DFT results

Calculations on Mg5Ni2O8 (Immm) with DFT-HSE06 yield a bandgap calculated with the HSE06 hybrid functional of 2.50 eV.
With DFT-HSE06, we obtain for TiMoBr2Cl4 (C2) a bandgap calculated with the HSE06 hybrid functional of 2.70 eV.